DFT results

methylated silica glass (SiCOH) with three Si atoms per methyl group (simulation cell Si$_{30}$C$_{10}$O$_{55}$H$_{30}$), one NH3 molecule, at one cell's lowest site, centred 2.8 Å from the nearest atom of the undisturbed glass, closest contact H to O 2.44 Å by r²SCAN on r²SCAN+rVV10 geometries (remark: not checked against measurements; the glass is a bond-switching model) => solution energy E$_{sol}$ (gas-phase reference, negative = bound) -0.25 eV
zinc-blende indium(III) phosphide, N$_\text{P}$ center, neutral by DFT (PBEsol) => d(N–In) for the 4 closest In atoms 2.27 Å, spring constant along the N–In axis for each of the 4 nearest In atoms 4.7 eV/Å²
NH$_{3}$ adsorbed on δ-Ni$_{2}$Si(100) (b < a < c setting) with Ni termination by rev-vdW-DF2 (remark: this method missed its lab check on binding energies) => ΔG$_{ads}$ (harmonic approximation, 200 °C, 10 Pa) -0.11 eV, ΔG$_{ads}$ (harmonic approximation, 300 °C, 10 Pa) 0.10 eV, ΔG$_{ads}$ (harmonic approximation, 400 °C, 10 Pa) 0.32 eV
the reaction NH3* + F* → NH2* + HF* on Rh(111) precovered with 6.0 N per nm², 1.01 nm² cell by r²SCAN+rVV10//rev-vdW-DF2 (remark: the same calculation in rev-vdW-DF2 missed its lab check on clean surfaces' barriers; the layer has a lower arrangement that the search missed; a lower minimum lies just before the saddle; the slab's lower magnetic state isn't used) => E$_{a}$ relative to separately adsorbed reactants 0.97 eV
organosilicate glass (SiCOH) with one methyl group to each Si (modelled as Si22C22O33H66), reaction Si-CH3 + HF → Si-F + CH4 of one molecule with one Si-CH3 bond, lowest found in a search over such bonds by rev-vdW-DF2 on r²SCAN+rVV10 geometries (remark: the same calculation in r2SCAN+rVV10 missed its lab check on reaction energies; the glass is a bond-switching model) => energy of reaction (referenced to the free gas and pristine glass, with the byproduct desorbed to the gas phase, negative when favorable) -1.60 eV
gas-phase reaction AlH2(Me-amd) → AlH2(CH3) + CH3NCNCH3, Me-amd: N,N'-dimethylacetamidinate by rev-vdW-DF2//PBE0-D3(BJ) (remark: not checked against measurements) => reaction enthalpy at 298 K 255.2 kJ/mol
bare ruthenium(0001) versus amorphous HfO$_{2}$, OH coverage 6.7 nm⁻², initial uptake of tetrakis(dimethylamido)hafnium after the inhibitor butylamine (100 Pa; a layer with a one-molecule gap in each cell wherever it stays), precursor at 10 Pa by transition-state theory on r²SCAN+rVV10 (no better than guessing on published processes) (remark: this method missed its lab check on sticking probabilities; first steps on ideal surfaces, not a film's selectivity; one patch of a glass that a learned potential made; this approach missed its lab check on selectivity) => log10 of the Ru(0001)/HfO$_{2}$ uptake rate ratio at 150 °C 0.0
amorphous indium zinc oxide with an atomic In:Zn ratio of 1:5, Zn atom (neighbours O at 1.95, 2.00, 2.02 and 2.02 Å; nearest metal Zn at 2.74 Å; 2.42 Å from the defect) at interstitial H (charge 0; as H on metal; nearest metals Zn at 1.7 Å, Zn at 1.7 Å, Zn at 2.4 Å, Zn at 2.7 Å and Zn at 2.8 Å) by LAK on r²SCAN geometries (remark: a learned potential made the glass; this form is never the stable one in HSE06) => s-channel spin population in the atom's projector augmented-wave sphere -0.002 electrons, atomic p spin population (PAW sphere) -0.002 electrons, d component of the site-projected spin magnetisation (PAW sphere) 0.001 electrons
amorphous indium gallium oxide with an atomic In:Ga ratio of 3:1, O atom (neighbours Ga at 1.88 Å (which has 4 O), Ga at 1.94 Å (5 O), In at 2.12 Å (5 O); 2.93 Å from the defect) at an O vacancy (charge 0; the missing O was bonded to 3 In and 1 Ga; nearest metals Ga at 1.6 Å, In at 1.9 Å, In at 2.4 Å, In at 2.5 Å and In at 3.7 Å), 1 eV broadening, energy scale calibrated to ZnO's measured peak by LAK with a full core hole on r²SCAN geometries (remark: not checked against measurements; a learned potential made the glass) => X-ray absorption cross-section σ at O K-edge peak 1 of 5 0.80 Mb, cross section at the 2nd of 5 maxima in the O K-edge NEXAFS 0.74 Mb, O K-edge absorption cross section at the 3rd of 5 peaks 0.67 Mb, oxygen K-edge X-ray absorption cross section at peak 4 of 5 0.60 Mb, oxygen K-edge X-ray absorption cross section at peak 5 of 5 0.65 Mb
amorphous indium gallium zinc oxide with an atomic ratio of In:Ga:Zn = 5:1:6, O atom (bonded to 2 In and 1 Zn; 1.56 Å from the defect) at an O vacancy holding two H (charge +2; as one H on metal and a hydroxyl; the missing O was bonded to 1 In, 1 Ga and 1 Zn; nearest metals Zn at 1.7 Å, Ga at 2.0 Å, In at 2.8 Å, Zn at 3.3 Å and Zn at 3.3 Å) by LAK on r²SCAN geometries (remark: such values missed their lab check; a learned potential made the glass) => nuclear quadrupole coupling constant C_Q of ¹⁷O 2.25 MHz
polar Pca2₁ phase of ZrO$_{2}$ with 3.12 cat.% Ba and compensating vacancies on 1.56% of O sites, (111) film at +1% biaxial strain, one quasi-random Zr31BaO63 cell, single domain, axis 1 the long one and 3 along the polarization as counted from fluorite by DFT-LDA (remark: not checked against measurements) => stiffness matrix element C44 81 GPa, stiffness matrix element C55 80 GPa, stiffness matrix element C66 110 GPa
gas-phase dissociative ionization e⁻ + AuMe2 → AuMe + CH3⁺ + 2 e⁻ by CCSD(T)//ωB97X-D3(BJ) (remark: not checked against measurements) => thermochemical reaction threshold ΔE(0 K) 10.79 eV
wurtzite Zn$_{0.67}$Mg$_{0.33}$O with 4.17% Na on the cation sublattice compensated by V_O on 2.08% of O sites, stress-free, one quasi-random Zn30Mg16Na2O47 cell, uniform polarization reversal through the layered hexagonal structure by DFT (PBEsol) (remark: the same calculation in r2SCAN+rVV10 missed its lab check; real films switch at far lower fields) => theoretical intrinsic coercivity from the steepest slope of the polarization-reversal path, forward 11.0 MV/cm, intrinsic coercive field from max. dE/dP along the path, backward switching 11.0 MV/cm
AsH$_{3}$ adsorbed on the Ir(111)(2×2)-O surface with O in fcc hollows at 1/4 ML, coverage 0.98 per nm², intact by r²SCAN+rVV10 => shortest bond from adsorbate As to surface Ir 2.38 Å, largest Δr(As–H) upon adsorption -0.015 Å
Al2O3 on In-terminated InP(001), Al atom (bonded to 4 O at 1.75 to 1.84 Å; 1.1 Å into the amorphous Al2O3 from the interface) in a stack by r²SCAN ΔSCF on HSE06 geometries (remark: atoms' shifts narrowly missed their lab check; one small model of the interface; the frozen core made Al's shifts 12% off in test molecules) => ΔBE(Al 2p) vs. the amorphous Al$_{2}$O$_{3}$ interior mean -0.21 eV
H⁻ production by DEA to gas-phase CH$_{3}$ with CH$_{2}$ as the neutral fragment by ωB97M-V//ωB97X-D3(BJ) (remark: not checked against measurements) => thermochemical reaction threshold ΔE(0 K) 3.95 eV